Compound & Symmetry & System & experimental value & Method & Remark & Result \\
\hline
YTaN2O & Pmc21 & - & - & DFT-r2SCAN & - & mass per unit volume 8.270 g/cm3; average nearest-neighbour interatomic distance 2.030 Å; a-axis lattice constant 3.959 Å; unit-cell edge length b 5.566 Å; c-axis lattice parameter 5.720 Å; average Y-site bond length (6 nearest neighbors) 2.448 Å \\
Ga3BNP3 & Amm2 & - & - & DFT-PBEsol & - & mass per unit volume 4.372 g/cm3; average nearest-neighbour interatomic distance 1.983 Å; a-axis lattice constant 3.485 Å; unit-cell edge length b 7.088 Å; c-axis lattice parameter 10.05 Å; average first-shell bond length around the P site 2.005 Å \\
CsNbOBrCl3 & P1, No. 1 & - & - & DFT-r2SCAN & - & mass per unit volume 3.476 g/cm3; average nearest-neighbour interatomic distance 2.382 Å; a-axis lattice constant 4.109 Å; unit-cell edge length b 6.792 Å; c-axis lattice parameter 8.100 Å; average first-shell bond length around the Nb site 1.741 Å \\
AuGaSTe & Cc, No. 9 & - & - & DFT-PBEsol & - & mass per unit volume 7.176 g/cm3; average nearest-neighbour interatomic distance 2.384 Å; a-axis lattice constant 9.017 Å; unit-cell edge length b 8.813 Å; c-axis lattice parameter 6.670 Å; β angle of the conventional unit cell 131.9 ° \\
W3ZrTi2N6 & P4/mmm, No. 123 & - & - & DFT-r2SCAN & - & mass per unit volume 11.13 g/cm3; average nearest-neighbour interatomic distance 2.122 Å; a-axis lattice constant 3.070 Å; c-axis lattice parameter 13.02 Å; average W-site bond length (6 nearest neighbors) 2.171 Å \\
Ga2SbSe & P4/mmm, No. 123 & - & - & DFT-r2SCAN & - & mass per unit volume 6.378 g/cm3; average nearest-neighbour interatomic distance 2.780 Å; a-axis lattice constant 3.991 Å; c-axis lattice parameter 5.560 Å; average Ga-site bond length (6 nearest neighbors) 2.808 Å \\
IrCu3 & Pmm2, No. 25 & - & - & DFT-r2SCAN & - & mass per unit volume 12.87 g/cm3; average nearest-neighbour interatomic distance 2.548 Å; a-axis lattice constant 2.672 Å; unit-cell edge length b 4.240 Å; c-axis lattice parameter 4.361 Å; average Ir-site bond length (12 nearest neighbors) 2.598 Å \\
Mg6IrCu2 & P-3m1, No. 164 & - & - & DFT-r2SCAN & - & mass per unit volume 5.036 g/cm3; average nearest-neighbour interatomic distance 2.672 Å; a-axis lattice constant 4.557 Å; c-axis lattice parameter 8.526 Å; average Cu-site bond length (14 nearest neighbors) 2.982 Å \\
CuSiP2 & I-42d, No. 122 & - & - & DFT-r2SCAN & - & mass per unit volume 3.597 g/cm3; average nearest-neighbour interatomic distance 2.256 Å; a-axis lattice constant 5.260 Å; c-axis lattice parameter 10.25 Å; average Cu-site bond length (4 nearest neighbors) 2.255 Å \\
Cd4MgZnSe5Te & Cm, No. 8 & - & - & DFT-HSE06 & - & mass per unit volume 5.136 g/cm3; average nearest-neighbour interatomic distance 2.591 Å; a-axis lattice constant 16.02 Å; unit-cell edge length b 4.317 Å; c-axis lattice parameter 10.31 Å; β angle of the conventional unit cell 105.6 ° \\
GaB4As3PSb & P1 & - & - & DFT-r2SCAN & - & mass per unit volume 5.212 g/cm3; average nearest-neighbour interatomic distance 2.089 Å; a-axis lattice constant 5.022 Å; unit-cell edge length b 6.102 Å; c-axis lattice parameter 6.115 Å; average nearest-neighbor distance around P (CN = 3) 1.990 Å \\
Ti4MoCu3 & P4mm, No. 99 & - & - & DFT-r2SCAN & - & mass per unit volume 6.809 g/cm3; average nearest-neighbour interatomic distance 2.613 Å; a-axis lattice constant 4.471 Å; c-axis lattice parameter 5.833 Å; average Mo-site bond length (14 nearest neighbors) 2.826 Å \\
ordered Si0.25Ge0.75C & P-43m, No. 215 & - & - & DFT-r2SCAN & - & mass per unit volume 5.302 g/cm3; average nearest-neighbour interatomic distance 1.928 Å; a-axis lattice constant 4.516 Å; average nearest-neighbor distance around Si (CN = 4) 1.900 Å; average nearest-neighbor distance around Ge (CN = 4) 1.975 Å \\
NaAlS2 & R-3m, No. 166 & - & - & DFT-r2SCAN & - & mass per unit volume 2.209 g/cm3; average nearest-neighbour interatomic distance 2.469 Å; a-axis lattice constant 3.587 Å; c-axis lattice parameter 23.09 Å; average Na-site bond length (2 nearest neighbors) 2.559 Å \\
Li2SiSSe2 & Cmc21 & - & - & DFT-HSE06 & - & mass per unit volume 2.950 g/cm3; average nearest-neighbour interatomic distance 2.312 Å; a-axis lattice constant 12.32 Å; unit-cell edge length b 7.030 Å; c-axis lattice parameter 6.029 Å; average Si-site bond length (4 nearest neighbors) 2.212 Å \\
ZnAg2SiTe4 & I-42m, No. 121 & - & - & DFT-r2SCAN & - & mass per unit volume 5.678 g/cm3; average nearest-neighbour interatomic distance 2.622 Å; a-axis lattice constant 6.085 Å; c-axis lattice parameter 12.95 Å; average Zn-site bond length (4 nearest neighbors) 2.698 Å \\
scheelite-type SrMoO4 & I41/a & - & density 4.662 g/cm³ (scheelite), a = 5.394, c = 12.02 Å (tetragonal) & DFT-r2SCAN & - & mass per unit volume 4.686 g/cm3; average nearest-neighbour interatomic distance 1.909 Å; a-axis lattice constant 5.411 Å; c-axis lattice parameter 11.98 Å; average nearest-neighbor distance around Sr (CN = 8) 2.598 Å \\
Si2CGe & Pmm2, No. 25 & -1.5% strain applied along the [010] axis & - & DFT-PBEsol & - & mass per unit volume 3.819 g/cm3; average nearest-neighbour interatomic distance 2.072 Å \\
TaV5N3 & Cm, No. 8 & - & - & DFT-r2SCAN & - & mass per unit volume 8.112 g/cm3; average nearest-neighbour interatomic distance 1.981 Å; a-axis lattice constant 4.963 Å; unit-cell edge length b 8.556 Å; c-axis lattice parameter 4.607 Å; β angle of the conventional unit cell 91.39 ° \\
NaNb3O8 & C2/c, No. 15 & - & - & DFT-r2SCAN & - & mass per unit volume 4.862 g/cm3; average nearest-neighbour interatomic distance 1.909 Å; a-axis lattice constant 9.674 Å; unit-cell edge length b 11.79 Å; c-axis lattice parameter 5.149 Å; β angle of the conventional unit cell 91.66 ° \\
Mg3HfTi2Zr3Pd3 & Cmm2, No. 35 & - & - & DFT-r2SCAN & - & mass per unit volume 6.829 g/cm3; average nearest-neighbour interatomic distance 2.787 Å; a-axis lattice constant 4.523 Å; unit-cell edge length b 13.59 Å; c-axis lattice parameter 7.440 Å; average nearest-neighbor distance around Hf (CN = 13) 3.007 Å \\
BiNbO4 & Cm, No. 8 & - & BiNbO4 (phase not stated): density 7.297 g/cm³ (from XRD lattice parameters) & DFT-r2SCAN & - & mass per unit volume 6.553 g/cm3; average nearest-neighbour interatomic distance 1.953 Å; a-axis lattice constant 11.64 Å; unit-cell edge length b 3.937 Å; c-axis lattice parameter 4.061 Å; β angle of the conventional unit cell 94.91 ° \\
BaSrMgTe3 & Cmcm, No. 63 & - & - & DFT-r2SCAN & - & mass per unit volume 4.671 g/cm3; average nearest-neighbour interatomic distance 3.011 Å; a-axis lattice constant 4.680 Å; unit-cell edge length b 15.37 Å; c-axis lattice parameter 12.50 Å; average Sr-site bond length (6 nearest neighbors) 3.333 Å \\
PdGa7 & Fm-3m, No. 225 & - & - & DFT-r2SCAN & - & mass per unit volume 7.441 g/cm3; average nearest-neighbour interatomic distance 2.862 Å; a-axis lattice constant 8.096 Å; average Ga-site bond length (12 nearest neighbors) 2.862 Å \\
Mo8FeW & P-1 & - & - & DFT-r2SCAN & not the ground state & mass per unit volume 10.88 g/cm3; average nearest-neighbour interatomic distance 2.684 Å; a-axis lattice constant 5.187 Å; unit-cell edge length b 5.187 Å; c-axis lattice parameter 6.279 Å; average Fe-site bond length (8 nearest neighbors) 2.718 Å \\
HfSnPtSeS5 & P1, No. 1 & - & - & r²SCAN+rVV10 & - & mass per unit volume 5.950 g/cm3; average nearest-neighbour interatomic distance 2.445 Å; a-axis lattice constant 6.037 Å; unit-cell edge length b 6.200 Å; c-axis lattice parameter 6.241 Å; average nearest-neighbor distance around S (CN = 3) 2.512 Å \\
Hf5C2Ge2Sn & R3m & - & - & DFT-r2SCAN & - & mass per unit volume 9.584 g/cm3; average nearest-neighbour interatomic distance 2.376 Å; a-axis lattice constant 3.357 Å; c-axis lattice parameter 62.88 Å; average first-shell bond length around the Hf site 2.415 Å \\
ordered Na0.5Li1.5BeTe2 & Cm, No. 8 & - & - & DFT-HSE06 & - & mass per unit volume 4.132 g/cm3; average nearest-neighbour interatomic distance 2.646 Å; a-axis lattice constant 13.24 Å; unit-cell edge length b 6.120 Å; c-axis lattice parameter 6.464 Å; β angle of the conventional unit cell 118.6 ° \\
ordered Li3Sb0.5As0.5 & P4/nmm, No. 129 & periodic 2/2 multilayer & - & DFT-r2SCAN & - & mass per unit volume 3.130 g/cm3; average nearest-neighbour interatomic distance 2.713 Å; c-axis lattice parameter 12.71 Å; average nearest-neighbor distance around Sb (CN = 8) 2.797 Å; average nearest-neighbor distance around As (CN = 8) 2.683 Å \\
Ti2Pt2GeSn & R3m & - & - & DFT-r2SCAN & - & mass per unit volume 10.05 g/cm3; average nearest-neighbour interatomic distance 2.580 Å; a-axis lattice constant 4.286 Å; c-axis lattice parameter 21.11 Å; average Sn-site bond length (4 nearest neighbors) 2.663 Å \\
Sr2MnHgO2Se2 & Cm, No. 8 & - & - & DFT-r2SCAN & - & mass per unit volume 5.752 g/cm3; average nearest-neighbour interatomic distance 2.289 Å; a-axis lattice constant 7.129 Å; unit-cell edge length b 4.119 Å; c-axis lattice parameter 12.21 Å; β angle of the conventional unit cell 90.07 ° \\
CaZnHf2O6 & Imm2, No. 44 & - & - & DFT-r2SCAN & - & mass per unit volume 7.595 g/cm3; average nearest-neighbour interatomic distance 2.062 Å; a-axis lattice constant 5.756 Å; unit-cell edge length b 7.828 Å; c-axis lattice parameter 5.419 Å; average Zn-site bond length (5 nearest neighbors) 2.150 Å \\